Simulation summary

Compound; Symmetry; Method; Volume [Å³ per atom]
tetragonal Sr2ScPaO6; I4/m; DFT-PBE; 14.9